Q: What does r2SCAN+rVV10 give for RbPb3Cl7 (space group C2/m)?
A: The mean Bader atomic volume of rubidium is 29.8 Å^3, the mean Bader atomic volume of lead is 23.9 Å^3 and the mean Bader atomic volume of chlorine is 31.8 Å^3.

Q: What does r²SCAN give for ScZrPd2Sn2 (space group R3m)?
A: The mean Bader atomic volume of scandium is 11.9 Å^3, the mean Bader atomic volume of zirconium is 15.5 Å^3, the mean Bader atomic volume of palladium is 24.1 Å^3 and the mean Bader atomic volume of tin is 26.7 Å^3.

Q: What does r²SCAN give for Mg3CdS4 (space group P-43m)?
A: The mean Bader atomic volume of magnesium is 6.4 Å^3, the mean Bader atomic volume of cadmium is 20.5 Å^3 and the mean Bader atomic volume of sulfur is 36.7 Å^3.

Task: estimate the r²SCAN result for NiPd3Sn6 (space group P21/c).
Answer: mean Bader atomic volume of nickel 14.9 Å^3, mean Bader atomic volume of palladium 20.1 Å^3 and mean Bader atomic volume of tin 21.9 Å^3

Task: estimate the r²SCAN result for SrRh2Ga2 (space group Fddd).
Answer: mean Bader atomic volume of strontium 19.3 Å^3, mean Bader atomic volume of rhodium 23.4 Å^3 and mean Bader atomic volume of gallium 17.8 Å^3

Q: What does r²SCAN give for La2Rh3IrSi4 (space group P-4m2)?
A: The mean Bader atomic volume of lanthanum is 19.7 Å^3, the mean Bader atomic volume of rhodium is 20.0 Å^3, the mean Bader atomic volume of iridium is 22.4 Å^3 and the mean Bader atomic volume of silicon is 13.4 Å^3.

Q: What does r2SCAN+rVV10 give for In2S3 (space group C2/m)?
A: The mean Bader atomic volume of indium is 18.6 Å^3 and the mean Bader atomic volume of sulfur is 29.8 Å^3.

Q: What does r2SCAN+rVV10 give for Hg2OCl (space group C2/c)?
A: The mean Bader atomic volume of mercury is 23.6 Å^3, the mean Bader atomic volume of oxygen is 13.5 Å^3 and the mean Bader atomic volume of chlorine is 28.0 Å^3.

Q: What does r²SCAN give for BaAgInSn2 (space group I4mm)?
A: The mean Bader atomic volume of barium is 29.1 Å^3, the mean Bader atomic volume of silver is 25.3 Å^3, the mean Bader atomic volume of indium is 28.2 Å^3 and the mean Bader atomic volume of tin is 30.5 Å^3.

Task: estimate the r²SCAN result for TiCrRhAl (space group F-43m).
Answer: mean Bader atomic volume of titanium 9.7 Å^3, mean Bader atomic volume of chromium 14.2 Å^3, mean Bader atomic volume of rhodium 24.0 Å^3 and mean Bader atomic volume of aluminum 8.2 Å^3

Task: estimate the r²SCAN result for Ca3CuZn2 (space group Pnma).
Answer: mean Bader atomic volume of calcium 17.0 Å^3, mean Bader atomic volume of copper 26.8 Å^3 and mean Bader atomic volume of zinc 38.3 Å^3

Q: What does r²SCAN give for Ca5In2 (space group R-3m)?
A: The mean Bader atomic volume of calcium is 18.7 Å^3 and the mean Bader atomic volume of indium is 70.4 Å^3.

Task: estimate the r²SCAN result for La2Cu3AlGe4 (space group P-4m2).
Answer: mean Bader atomic volume of lanthanum 21.7 Å^3, mean Bader atomic volume of copper 15.0 Å^3, mean Bader atomic volume of aluminum 9.3 Å^3 and mean Bader atomic volume of germanium 22.1 Å^3

Q: What does r2SCAN+rVV10 give for PbFCl-type CaBrF?
A: The mean Bader atomic volume of calcium is 12.4 Å^3, the mean Bader atomic volume of bromine is 34.5 Å^3 and the mean Bader atomic volume of fluorine is 12.6 Å^3.

Q: What does r2SCAN+rVV10 give for K4Ac3PaSe8 (space group R-3m)?
A: The mean Bader atomic volume of potassium is 22.0 Å^3, the mean Bader atomic volume of actinium is 26.2 Å^3, the mean Bader atomic volume of protactinium is 23.5 Å^3 and the mean Bader atomic volume of selenium is 42.1 Å^3.

Task: estimate the r2SCAN+rVV10 result for La6Ge2PSe3 (space group C2/m).
Answer: mean Bader atomic volume of lanthanum 23.5 Å^3, mean Bader atomic volume of germanium 35.9 Å^3, mean Bader atomic volume of phosphorus 33.3 Å^3 and mean Bader atomic volume of selenium 34.5 Å^3

Q: What does r2SCAN+rVV10 give for NaPmSe2 (space group R-3m)?
A: The mean Bader atomic volume of sodium is 9.6 Å^3, the mean Bader atomic volume of promethium is 19.1 Å^3 and the mean Bader atomic volume of selenium is 38.6 Å^3.

Task: estimate the r²SCAN result for Ti3Ni2RhGa3 (space group P-62m).
Answer: mean Bader atomic volume of titanium 10.3 Å^3, mean Bader atomic volume of nickel 16.0 Å^3, mean Bader atomic volume of rhodium 18.1 Å^3 and mean Bader atomic volume of gallium 15.0 Å^3

Task: estimate the r²SCAN result for Pd2SbTe (space group P-6m2).
Answer: mean Bader atomic volume of palladium 18.2 Å^3, mean Bader atomic volume of antimony 22.9 Å^3 and mean Bader atomic volume of tellurium 25.8 Å^3

Task: estimate the r²SCAN result for Ca4SiP (space group I4_1/amd).
Answer: mean Bader atomic volume of calcium 16.6 Å^3, mean Bader atomic volume of silicon 56.2 Å^3 and mean Bader atomic volume of phosphorus 47.5 Å^3

Q: What does r2SCAN+rVV10 give for RbSH (space group P2_1/m)?
A: The mean Bader atomic volume of rubidium is 29.3 Å^3, the mean Bader atomic volume of hydrogen is 7.8 Å^3 and the mean Bader atomic volume of sulfur is 39.0 Å^3.

Q: What does r²SCAN give for Ba3SrCl4F4 (space group P4mm)?
A: The mean Bader atomic volume of barium is 24.0 Å^3, the mean Bader atomic volume of strontium is 17.9 Å^3, the mean Bader atomic volume of chlorine is 31.0 Å^3 and the mean Bader atomic volume of fluorine is 14.1 Å^3.

Task: estimate the r²SCAN result for Zr7Bi4 (space group C2/m).
Answer: mean Bader atomic volume of zirconium 19.6 Å^3 and mean Bader atomic volume of bismuth 32.5 Å^3

Task: estimate the r²SCAN result for CuAu6Sn (space group C2/m).
Answer: mean Bader atomic volume of copper 11.6 Å^3, mean Bader atomic volume of gold 18.6 Å^3 and mean Bader atomic volume of tin 17.7 Å^3